DFT results

r²SCAN predicts that Zr3CN2 in I4/mmm has a formation energy of -1.67 eV per atom.